| crystal | space group | case | functional | remark | result |
|---|---|---|---|---|---|
| TaMoCN | P3m1 | (0001)-plane biaxial strain: +0.5% | r2SCAN | - | a 2.950 Å; cell length c 22.94 Å; density ρ 11.64 g/cc; average nearest-neighbor distance 2.204 Å; shortest N–neighbor distance in the first coordination shell 2.177 Å; longest N bond length in the first coordination shell 2.261 Å |
| BaPdRhGe2 | F222 | I-4m2 order | r2SCAN | doubtful: a label or description may not fit the structure that was computed | a 5.851 Å; b-axis length 6.226 Å; cell length c 12.07 Å |